Simulation summary

HSE12+SOC predicts that a (11-20) slab of IrKS<sub>2</sub> (No. 164) (14.7 Å slab) has a VBM depth below vacuum of 4.00 eV.